Crystal; Symmetry; Functional; Remark; Result
CaTcO3; Pnma; DFT (r2SCAN); -; "elastic constant (C44) 72.6 GPa; elastic constant (C55) 123 GPa; elastic constant (C66) 89.7 GPa"
Sm5Tb3N8; R-3m; hybrid DFT (HSE06); 4f levels left out; theoretical least direct gap 0.69 eV
Gd2MgRhO6; P21/c; DFT (r2SCAN); -; states at the Fermi level 0.12 per eV per atom
CeIr3Si2; Imma; DFT (r2SCAN); -; "resistivity times mean free path along worst axis 48.2 ×10⁻¹⁶ Ω m²; spin polarisation of current -53 %"
YPt9Sb2; P4/mmm; DFT (r2SCAN); -; bulk modulus 201 GPa
C28H26CuN4O6; P-1; r2SCAN+rVV10 shifted to the HSE06 gap; -; "refractive index at long wavelengths 1.75; electronic permittivity 3.07; refractive index at 589 nm 1.79; birefringence at long wavelengths 0.375; birefringence at 589 nm 0.423; Abbe number 26"
NiCu4Al5; C2/m; DFT (r2SCAN); metallic, and in good metals electrons carry most of the heat; "electronic thermal conductivity by Wiedemann Franz at 300 K 130 W/(m K); bulk over shear modulus 1.71; longitudinal sound speed 6.55 km/s; transverse sound speed 3.76 km/s; mean sound speed 4.17 km/s; Debye temperature 523 K; minimum lattice thermal conductivity 1.4 W/(m K)"
BaBeF4; Pnma; DFT (r2SCAN); -; "electron mass (along b) 0.47 m_e; electron mass (along a) 0.59 m_e; electron mass (along c) 0.61 m_e"